With hybrid DFT (HSE06), we obtain for Ge on Ga's site next to interstitial N in wurtzite GaN [P63mc] (charge +1, spin 1/2, about C1 symmetry, nucleus: Ga with 4 N at 1.93 to 1.95 Å, 4.54 Å from the atom with the most spin) (remark: the isotropic part lacks core polarization) a ⁶⁹Ga principal hyperfine coupling constant (smallest in magnitude) of 12.1 MHz, an intermediate-magnitude principal value of the ⁶⁹Ga hyperfine tensor of 12.3 MHz and a ⁶⁹Ga A-tensor eigenvalue of largest magnitude of 19.0 MHz.